{"formula": "SbAsO4", "case": "free-standing 2D crystal", "xc": "r²SCAN", "a [Å]": 4.855, "unit-cell parameter b [Å]": 6.980, "average nearest-neighbor distance [Å]": 1.745, "separation of the outermost nuclei along the surface normal [Å]": 3.293, "average distance from As to its 4 nearest neighbors [Å]": 1.700}
{"formula": "Hf3ZrS6Se2", "sg": "Cm, monoclinic", "xc": "PBE+D3(BJ)", "a [Å]": 24.21, "unit-cell parameter b [Å]": 3.640, "lattice parameter c [Å]": 6.303}
{"formula": "K2CdSiSe4", "sg": "I-4", "case": "Bi substituting for Cd, 1 in 4", "xc": "PBE", "a [Å]": 7.606, "average bond length at the dopant site (4 nearest neighbors) [Å]": 2.939, "relative change in volume per atom [%]": 2.144}
{"formula": "rutile-type IrO2", "case": "F substituting for O (FO), 1 out of 16", "xc": "r²SCAN", "a [Å]": 4.526, "lattice parameter c [Å]": 3.187, "average bond length at the dopant site (3 nearest neighbors) [Å]": 2.087, "relative change in volume per atom [%]": 1.106}
{"formula": "GeSi5N8", "sg": "R-3m, rhombohedral", "xc": "r²SCAN", "a [Å]": 5.519, "lattice parameter c [Å]": 13.58}
{"formula": "HfTi4N5", "sg": "C2/m", "case": "P substituting for N (next to 2 Hf and 4 Ti), 1 in 15", "xc": "PBE", "a [Å]": 10.22, "unit-cell parameter b [Å]": 3.103, "lattice parameter c [Å]": 7.590, "average bond length at the dopant site (6 nearest neighbors) [Å]": 2.374, "relative change in volume per atom [%]": 4.160}
{"formula": "Ni3Ti-type TiPd3", "xc": "PBE", "a [Å]": 5.550, "lattice parameter c [Å]": 9.055, "calculated density [g cm⁻³]": 10.09, "average nearest-neighbor distance [Å]": 2.773, "separation of the closest pair of atoms [Å]": 2.772, "experimental value": "a = 5.49 Å (hP16)"}
{"formula": "Mo", "sg": "Im-3m, cubic", "case": "Re at a substitutional site (ReMo), x_Re = 6.25%", "xc": "PBE", "a [Å]": 3.158, "average bond length at the dopant site (8 nearest neighbors) [Å]": 2.736, "relative change in volume per atom [%]": -0.440}